DFT results

## Ba3IrIn (001) surface (Pnma)
the study of adsorption in HSE06 (starting from r2SCAN's structures) results
E_ads(C) from HSE06: 2.47 eV
E_ads(O) from HSE06: -1.13 eV
E_ads(C) − E_ads(O) (HSE06): 3.604 eV